Calculated properties

At the r2SCAN+rVV10 level, NbCl5 adsorbed on bare Si(100), with buckled dimers (p(2×2)) (coverage 0.85 per nm², intact) (remark: this method missed its lab check; the gap nearly closes, so it's sensitive to the cell and method; at best metastable, as a reacted form is lower in r2SCAN+rVV10) shows an energy of adsorption, negative when adsorption is favorable of -2.73 eV.

At the ωB97M-V//r2SCAN+rVV10 level, SiF2 adsorbed on the amorphous SiO2 surface carrying 4.1 OH per square nanometre (undissociated, 0.69 molecules/nm²) (remark: the same calculation in r2SCAN+rVV10 missed its lab check; one small patch, and a learned potential made the glass; the surface is metastable, as it has a lower form; at best metastable, as a reacted form is lower in r2SCAN+rVV10) shows an energy of adsorption, negative when adsorption is favorable of -0.74 eV.